Q: What does r²SCAN+rVV10 give for the reaction C=C + HCl → C(Cl)-CH of one molecule with one C=C bond in amorphous hydrogenated carbon (a-C:H) containing 36 at.% hydrogen (C96H54 model) (at one 1.37 Å bond picked for a low product, with the attacked C bonded to 1 H and 2 C, and the double bond's other C to 3 C at angles of 108° and 127° to the bond, with the molecule beside it, before it reacts) (remark: the glass is a bond-switching model; other bonds change too; the molecule is no longer intact at the start)?
A: The distance from the attacked C to the double bond's other C is 1.55 Å, the separation between the C under attack and the incoming molecule's Cl is 3.39 Å, the distance between the Cl of the molecule and the transferred H is 2.32 Å and the distance from the double bond's other C to the transferred H is 2.17 Å.